First-principles data

With r2SCAN+rVV10, we obtain for SiCl4 adsorbed on hydroxylated α-Al2O3(1-102), with 4.1 terminal OH and 4.1 bridging OH per nm² (coverage 0.82 per nm², intact) (remark: at best metastable, as a reacted form is lower in r2SCAN+rVV10) a min. d(Cl–Al), adsorbate Cl to surface Al of 2.33 Å, a min. d(Si–O), adsorbate Si to surface O of 1.66 Å, an O-H(surf)···Cl hydrogen bond length (shortest, H···Cl) of 2.25 Å and a largest Si-Cl bond length change upon adsorption of 0.353 Å.